{"formula": "a-SiO2 (4.1 OH/nm²)", "case": "reaction O-[C10H23Si]* + MoO2Cl2 → O-MoOCl2(O[C10H23Si])* at a full inhibitor layer of (dimethylamino)dimethyl(octyl)silane (bound by SiMe2(nOct)(NMe2) + H* → SiC10H23* + C2H7N; 2.8 per nm²), surface cell area 1.45 nm²", "xc": "r2SCAN+rVV10", "remark": "an unconfirmed saddle; one patch of a glass that a learned potential made; the slab has a lower form", "reacting Si-O distance at the transition state (shorter of two) [Å]": 1.90, "reacting Si-O distance at the transition state (longer of two) [Å]": 2.07, "reacting Mo-O distance at the transition state [Å]": 2.18}